Sr2SnS3 (C2/c) by HSE → mean electron mass 0.38 m_e
YBiOS$_2$ (Ima2) by HSE → theoretical band gap 2.4 eV
In2Ga2NAs3 (Cm) by HSE → energy of mixing from Ga4NAs3 and In4NAs3 in the Cm structure -18.76 meV/atom
Pd$_2$CuSn$_4$ (R$\bar{3}$m) by HSE → lowest optical phonon at the zone centre (negative if imaginary) 51.41 cm⁻¹